Compound & Symmetry & Case & Functional & Remark & Result \\
\hline
rhombohedral Ag3NO3Se & R3c & phosphorus replacing selenium (PSe), 1 of 4 replaced & DFT-LDA & doubtful & total spin moment ms of the cell 0.000 μB; highest spin moment of any atom 0.000 μB \\
trigonal Ba3Fe2PbO9 & P-3m1 & neutral lead-on-iron antisite (PbFe), cell size N_atoms = 30 & OFR2 & - & mean density of states in a window of roughly ±0.4 eV centred on EF 0.166 states/eV per atom; spin polarization around the Fermi energy -18.26 %; total spin moment ms of the cell 11.69 μB; highest spin moment of any atom 3.238 μB \\
tetragonal AuAg2In & I-4m2 & (100) face, 6.3-Å-thick slab & r2SCAN+rVV10+SOC & - & mean density of states in a window of roughly ±0.2 eV centred on EF 0.314 states/eV per atom \\
Heusler MnCo2Ge & - & antimony replacing germanium (SbGe), 1 of 8 replaced & vdW-DF2 & - & mean density of states in a window of roughly ±0.4 eV centred on EF 0.417 states/eV per atom; spin polarization around the Fermi energy 48.79 %; total spin moment ms of the cell 41 μB; highest spin moment of any atom 3.044 μB \\
triclinic Ag4Hg2Sn2S5ClSe2 & P1 & intermediate defect pair & vdW-DF2 & doubtful: it includes the strain energy of another functional's geometry & E_int of the pair (< 0 for attraction) -0.222 eV \\
tetragonal ZrIrPtZn & I-4m2 & (100) face, 4.1-Å-thick slab & DFT (PBEsol) & - & mean density of states in a window of roughly ±0.2 eV centred on EF 0.600 states/eV per atom \\
cubic MgNbIrNi & F-43m & silver replacing iridium (AgIr), 1 of 8 replaced & PET-OMat-S (machine-learned potential) & - & substitution energy 1.70 eV \\
monoclinic YScC3N6 & Cm & - & r2SCAN meta-GGA & - & Voigt–Reuss–Hill shear modulus 50.67 GPa; Hill-averaged Young's modulus 132.8 GPa; mixing energy relative to Y2C3N6 and Sc2C3N6 in the C2/m structure 10.97 meV per atom; Poisson's ratio from the Hill-averaged bulk and shear moduli 0.310; aggregate compressional wave velocity VP 7.556 km/s; transverse wave speed cT in a polycrystalline solid 3.961 km/s \\
orthorhombic Hf2Pt2AlSb & Fdd2 & neutral hafnium-on-platinum antisite (HfPt), 24-atom simulation cell, with respect to the elemental phases & r2SCAN+rVV10 & doubtful: it includes the strain energy of another functional's geometry & ΔEf 7.08 eV \\
tetragonal Sr4Sb2N & I4/mmm & (100) face, 10.0-Å-thick slab & DFT (PBEsol) & - & electron work function 3.54 eV \\
scheelite-type SrMoO4 & I41/a & H substituting for O, 12.5% H & r2SCAN meta-GGA & - & total spin moment ms of the cell 1 μB \\
monoclinic CaZnP & C2/m & - & DFT (PBEsol) & doubtful & mean high-frequency relative permittivity 11.60; orientationally averaged refractive index in the long-wavelength limit 3.406 \\
rhombohedral CaCu4As2 & R-3m & mercury replacing copper (HgCu) (next to 4 As and 6 Cu), 1 of 16 replaced & HSE06 hybrid DFT & doubtful & substitution energy 1.27 eV \\
cubic PtBiS & P213 & (001) face, 6.3-Å-thick slab & HSE06 hybrid DFT & - & valence band maximum below the vacuum level 4.86 eV \\
cubic BaTiF6 & Fm-3m & - & PET-MAD-S 1.6 (machine-learned potential) & - & mean atomic volume 22.5 Å3/atom \\
Bi2S2Te & R3m & - & PET-OMAD-S+D3(BJ) (machine-learned potential) & - & c44 32.14 GPa; Poisson's ratio from the Hill-averaged bulk and shear moduli 0.299 \\